Formula  Symmetry  Theory  Result
LiPd$_{2}$AlO$_{6}$  #12  r2SCAN+rVV10  calculated E$_{g}$^dir 2.30 eV
Zr$_{3}$FeB$_{4}$  #47  PBE  crystal density 6.54 g/cm3; energy relative to the most stable decomposition products 57 meV/atom; E$_{coh}$ per atom 6.83 eV per atom; electronic density of states at the Fermi level N(E$_{F}$) 0.32 per eV per atom